In3BN4 (P-43m, #215), Si_B center, on 1 of 8 sublattice sites; vdW-DF3-opt2 (remark: doubtful: it includes the strain energy of another functional's geometry); substitution energy: -1.95 eV
FrNa2SbS4 (I-42m, #121), Si_Sb center, on 1 of 4 sublattice sites; PBEsol; substitution energy: -0.73 eV